Simulation summary

crystal; space group; system; method; density of states within about 0.4 eV of the Fermi level [states/eV per atom]
YRh6Si4; P-6m2; neutral Si vacancy (9-fold site), 33-atom cell; r2SCAN-L; 0.484